Compound; Space group; System; experimental value; Theory; Remark; Result
PdEu; Cmcm, No. 63; -; -; DFT-LDA; -; "Fermi-surface average of vF 0.367 10⁵ m/s; near-EF spin polarization 95.46 %; largest local spin magnetic moment μ_spin 6.660 μB"
B11 AgTi; -; +1.6% [110] uniaxial strain; -; r²SCAN; doubtful; Fermi-surface average of vF 4.198 10⁵ m/s
CuTa; Pm3̄m, No. 221; -; -; SG4; doubtful; Fermi-surface average of vF 3.426 10⁵ m/s
VCo; Pm3̄m, No. 221; -; -; r²SCAN; -; "Fermi-surface average of vF 3.138 10⁵ m/s; near-EF spin polarization 67.91 %; largest local spin magnetic moment μ_spin 1.508 μB"
RhMnHf₂; P4/mmm, No. 123; -; -; DFT-LDA; doubtful; Fermi-surface average of vF 4.041 10⁵ m/s
BiLa; P4/mmm, No. 123; pressurized to 4.5 GPa; -; HSE; doubtful; Fermi-surface average of vF 2.705 10⁵ m/s
L12 Pt₃Ti; Pm3̄m, No. 221; -; -; r²SCAN; -; Fermi-surface average of vF 2.656 10⁵ m/s
omega-phase Ti; -; -0.5% [0001] uniaxial strain; -; HSE12s; -; "Fermi-surface average of vF 2.050 10⁵ m/s; E_strain 0.394 meV per atom; uniaxial tensile stress (negative in compression) -1.604 GPa"
NiAs-type ScTe; -; +2.25% shear deformation between [11̄00] and [112̄0]; -; MS0; doubtful; Fermi-surface average of vF 3.255 10⁵ m/s
PbSiC₂; Pmm2, No. 25; -; -; DFT-LDA; doubtful; Fermi-surface average of vF 6.679 10⁵ m/s
ZnCu₂W; P4/mmm, No. 123; -; -; r²SCAN; doubtful; Fermi-surface average of vF 6.834 10⁵ m/s
SnTi₃; Pm3̄m, No. 221; biaxial ε∥ = -2.4%, (110) plane; -; r²SCAN; doubtful; Fermi-surface average of vF 1.936 10⁵ m/s
SnAuSb; F4̄3m, No. 216; -; -; GGA-PBEsol; -; Fermi-surface average of vF 6.958 10⁵ m/s
YPo; P63/mmc; -; -; HSE; doubtful; Fermi-surface average of vF 5.659 10⁵ m/s
BiIn; P4/nmm, No. 129; biaxial ε∥ = -3.6%, (100) plane; -; DFT-LDA; doubtful; Fermi-surface average of vF 6.102 10⁵ m/s
Ni2AuZn; I4/mmm; -2.25% biaxial strain in the (001) plane, other dimensions held; -; TPSS; -; Fermi-surface average of vF 3.186 10⁵ m/s
ZrMoN₂; P6̄m2, No. 187; -; -; MS-PBEl; doubtful; Fermi-surface average of vF 2.693 10⁵ m/s
RuTa; Cmcm, No. 63; constrained to the TaCu lattice; -; OFR2; doubtful; Fermi-surface average of vF 3.536 10⁵ m/s
Ni₃Co; P6̄m2, No. 187; biaxial ε∥ = +0.5%, (0001) plane; unstrained Ni3Co (Fm-3m): ordered moment = 1.9 μB (for Co, neutron diffraction); DFT-LDA; -; "Fermi-surface average of vF 2.471 10⁵ m/s; near-EF spin polarization -76.14 %; largest local spin magnetic moment μ_spin 1.639 μB; E_strain 0.899 meV per atom; average in-plane stress (σxx + σyy)/2 (tensile > 0) 2.490 GPa"
ZnAg₂Mg; P4/mmm, No. 123; constrained to the MgAg₂Sn lattice; -; r²SCAN; doubtful; Fermi-surface average of vF 12.06 10⁵ m/s
RuCrNb₂; Fm3̄m, No. 225; -; -; DFT-LDA; doubtful; Fermi-surface average of vF 3.472 10⁵ m/s
ZnCuIrFe; F4̄3m, No. 216; -; -; DFT-LDA; -; "Fermi-surface average of vF 3.019 10⁵ m/s; near-EF spin polarization -57.20 %; largest local spin magnetic moment μ_spin 2.594 μB"
CuNb₂Hf; P4/mmm, No. 123; -; -; r²SCAN; doubtful; Fermi-surface average of vF 3.030 10⁵ m/s
AgAu₂Sb; P4/mmm, No. 123; -; -; WC; doubtful; Fermi-surface average of vF 7.281 10⁵ m/s
PbTh; Pm3̄m, No. 221; -; -; r2SCAN+SOC; doubtful; Fermi-surface average of vF 2.535 10⁵ m/s
Ga2TeS; P4/mmm; at 3 GPa; -; r²SCAN; -; Fermi-surface average of vF 9.440 10⁵ m/s
BiLu; Pm3̄m, No. 221; -; -; r²SCAN; doubtful; Fermi-surface average of vF 4.929 10⁵ m/s
PdBaAs; P6̄m2, No. 187; -; -; HSE; -; Fermi-surface average of vF 6.642 10⁵ m/s
FeSc₂Mg; P4/mmm, No. 123; biaxial ε∥ = -1%, (001) plane; -; TM; doubtful; Fermi-surface average of vF 3.342 10⁵ m/s
GaCe; Cmcm, No. 63; -; -; GGA-PBEsol; -; "Fermi-surface average of vF 0.674 10⁵ m/s; near-EF spin polarization 72.96 %; largest local spin magnetic moment μ_spin 0.591 μB"
ZrAl2N; Cmmm; -; -; MS-B86bl; doubtful; Fermi-surface average of vF 4.904 10⁵ m/s
BaAu2; P6/mmm; on the lattice of BaGe2; -; PBEsol+SOC; doubtful; Fermi-surface average of vF 4.992 10⁵ m/s